DFT results

IrO3 in R-3c, neutral O vacancy, 32-atom cell, O-rich | HSE06 (remark: doubtful: it includes the strain energy of another functional's geometry) | formation energy E_f 1.6 eV
ScAsO3 in R3m, neutral Ne interstitial, 35-atom cell, from the pure elements | PET-OMat-S+D3(BJ) (machine-learned potential) | formation energy E_f 0.8 eV
M'-LuTaO4 in P2/c, No. 13, neutral interstitial O, 24-atom host supercell, chemical potentials taken from the elemental phases | PBEsol | formation energy E_f 1.2 eV
MgCd3S3Te in Cm, No. 8, neutral vacancy on the Cd sublattice (site 5 of 6), 32-atom host supercell, chemical potentials taken from the elemental phases | HSE06 (remark: doubtful: it includes the strain energy of another functional's geometry) | formation energy E_f 4.2 eV
WMoSe2Te2 in Pmm2, No. 25, neutral vacancy on the Te sublattice (next to 3 Mo), 24-atom host supercell, chemical potentials taken from the elemental phases | HSE06 (remark: doubtful: it includes the strain energy of another functional's geometry) | formation energy E_f 2.9 eV
HfTiNi2Si8 in P1, neutral Si vacancy (site 7 of 8), 36-atom cell, from the pure elements | HSE06 (remark: doubtful: it includes the strain energy of another functional's geometry) | formation energy E_f 1.4 eV
VF3 in Pm-3m, No. 221, neutral interstitial Cu atom, 32-atom supercell, F-rich conditions | PBEsol | formation energy E_f 3.1 eV
Sr3LaPt8 in Cm, No. 8, neutral La on the Sr site (next to 1 La, 12 Pt and 3 Sr), 36-atom host supercell, chemical potentials taken from the elemental phases | r²SCAN | formation energy E_f -0.7 eV
HfSnO4 in Pmmm, No. 47, neutral vacancy on the O sublattice (next to 1 Hf and 2 Sn), 24-atom host supercell, chemical potentials taken from the elemental phases | optB86b-vdW (remark: doubtful: it includes the strain energy of another functional's geometry) | formation energy E_f 4.7 eV
NaHgF3 in R3c, No. 161, neutral vacancy on the Na sublattice, 40-atom host supercell, chemical potentials taken from the elemental phases | r2SCAN+D4 | formation energy E_f 6.1 eV
Cs2PbCl2At2 in I4/mmm, No. 139, neutral interstitial H atom, 35-atom host supercell, chemical potentials taken from the elemental phases | LDA (remark: doubtful: it includes the strain energy of another functional's geometry) | formation energy E_f 2.4 eV
La2NiAg in P21/m, neutral Ag vacancy, 32-atom cell, from the pure elements | HSE06 (remark: doubtful: it includes the strain energy of another functional's geometry) | formation energy E_f 0.8 eV
Pt5S4Se5Te in P3m1, No. 156, neutral Se on the S site (site 2 of 4), 45-atom host supercell, chemical potentials taken from the elemental phases | PET-OMat-S (machine-learned potential) (remark: doubtful: it includes the strain energy of another functional's geometry) | formation energy E_f 0.0 eV
Ti3Ga5 in Pmmm, No. 47, neutral vacancy on the Ga sublattice (site 4 of 4), 32-atom supercell, Ga-rich conditions | r²SCAN | formation energy E_f 1.8 eV
TaIr5 in Cmmm, No. 65, neutral vacancy on the Ta sublattice, 36-atom supercell, Ta-rich conditions | N12 (remark: doubtful: it includes the strain energy of another functional's geometry) | formation energy E_f 5.2 eV
Ag4CuAl3 in P2/m, No. 10, neutral vacancy on the Al sublattice (next to 8 Ag and 4 Al), 32-atom host supercell, chemical potentials taken from the elemental phases | PET-OMAD-S (machine-learned potential) | formation energy E_f 0.6 eV